WC run on cubic ReO3, +1.5% (110) biaxial strain, out-of-plane dimension fixed finished: mean Fermi velocity = 8.482 10⁵ m/s, energy relative to the unstrained cell = 10.68 meV/atom, mean in-plane stress, positive in tension = 8.219 GPa
AM05 run on NaTiNBr (R3m), +3% equibiaxial strain in (0001) finished: mean Fermi velocity = 1.350 10⁵ m/s, largest spin moment on one atom = 0.886 μB, energy relative to the unstrained cell = 18.37 meV/atom, mean in-plane stress, positive in tension = 5.884 GPa
DFT (LDA) run on TiO (P42/mmc), P = 10 GPa finished: mean Fermi velocity = 2.108 10⁵ m/s
WC run on PrLuAgZn (P4mm) finished: mean Fermi velocity = 0.805 10⁵ m/s
rev-vdW-DF2 run on AuYO2 (P4mm) finished: mean Fermi velocity = 2.322 10⁵ m/s
DFT-PBE run on MnFeTe2 (P-3m1), [0001] axis strained uniaxially by +0.5% finished: mean Fermi velocity = 3.591 10⁵ m/s, largest spin moment on one atom = 3.542 μB
DFT-PBEsol run on hcp Hf (P63/mmc) (remark: doubtful) finished: mean Fermi velocity = 3.507 10⁵ m/s
DFT-PBEsol run on CoRh (P21/m), on the lattice of CoFe (remark: doubtful) finished: mean Fermi velocity = 2.002 10⁵ m/s
DFT-PBEsol run on Pt3Ag (Cmmm) (remark: doubtful) finished: mean Fermi velocity = 4.587 10⁵ m/s
DFT-PBE run on L12 LaPb3 (remark: doubtful) finished: mean Fermi velocity = 4.969 10⁵ m/s
DFT-PBE run on Cr2CoGa (Fm-3m), P = 6 GPa finished: mean Fermi velocity = 1.904 10⁵ m/s, largest spin moment on one atom = 2.172 μB
DFT-PBEsol run on MnCoPtPd (Pmmm) finished: mean Fermi velocity = 2.684 10⁵ m/s, spin polarisation near the Fermi level = -18.33 %, largest spin moment on one atom = 3.330 μB
r²SCAN+rVV10 run on AgAl (P-3m1) (remark: doubtful) finished: mean Fermi velocity = 7.411 10⁵ m/s
r²SCAN+D4 run on CuGaO2 (P3m1), P = 2 GPa finished: mean Fermi velocity = 1.590 10⁵ m/s, spin polarisation near the Fermi level = -57.46 %, largest spin moment on one atom = 0.166 μB
DFT-PBEsol run on L12 LaSn3 (Pm-3m), +0.75% uniaxial strain along [001] finished: mean Fermi velocity = 6.159 10⁵ m/s, energy relative to the unstrained cell = 0.297 meV/atom, uniaxial stress, positive in tension = 0.440 GPa
PW91 run on body-centered cubic Mo finished: mean Fermi velocity = 7.859 10⁵ m/s
r²SCAN+D3(BJ) run on LaIn3 (Pm-3m) (remark: doubtful) finished: mean Fermi velocity = 6.089 10⁵ m/s
DFT-PBE run on HgCu2 (P-3m1) (remark: doubtful) finished: mean Fermi velocity = 9.842 10⁵ m/s
DFT-r2SCAN run on Li2CdSn (Fm-3m) (remark: doubtful) finished: mean Fermi velocity = 9.419 10⁵ m/s
DFT-PBE run on beta-MgPd3 (Pm-3m) (remark: doubtful) finished: mean Fermi velocity = 3.487 10⁵ m/s
DFT (LDA) run on hcp Pt (P63/mmc) finished: mean Fermi velocity = 3.756 10⁵ m/s, energy relative to the fcc structure = 65.75 meV/atom
DFT (LDA) run on Mn2STe (P-6m2) finished: mean Fermi velocity = 2.965 10⁵ m/s, largest spin moment on one atom = 3.761 μB
DFT (LDA) run on Hg3Sb (Pmm2), on the lattice of Ag3Sb (remark: doubtful) finished: mean Fermi velocity = 9.801 10⁵ m/s
MS2 run on VN (Fm-3m), on the lattice of NbN finished: mean Fermi velocity = 1.863 10⁵ m/s, spin polarisation near the Fermi level = 87.76 %, largest spin moment on one atom = 1.779 μB
optB88-vdW run on ZrN (P63/mmc), +3% (0001) biaxial strain, out-of-plane dimension fixed (remark: doubtful) finished: mean Fermi velocity = 4.403 10⁵ m/s
r²SCAN+rVV10 run on Bi2Zn (I4/mmm) (remark: doubtful) finished: mean Fermi velocity = 11.59 10⁵ m/s
DFT-r2SCAN run on Ni3Si (Pm-3m) finished: mean Fermi velocity = 1.723 10⁵ m/s
TPSS run on hcp La (P63/mmc), +0.8% biaxial strain in the (0001) plane (remark: doubtful) finished: mean Fermi velocity = 3.419 10⁵ m/s
DFT-PBEsol run on AuIn3 (C2/m), -2.25% equibiaxial strain in (001) (remark: doubtful) finished: mean Fermi velocity = 9.844 10⁵ m/s, energy relative to the unstrained cell = 3.991 meV/atom
DFT-PBEsol run on SnAl2 (I4/mmm), using the GaAl2 cell parameters (remark: doubtful) finished: mean Fermi velocity = 12.78 10⁵ m/s
DFT-PBE run on TaNbAsP (Imm2), P = 10 GPa (remark: doubtful) finished: mean Fermi velocity = 3.293 10⁵ m/s
optB88-vdW run on MgPd (Pm-3m), using the MgAg cell parameters (remark: doubtful) finished: mean Fermi velocity = 6.869 10⁵ m/s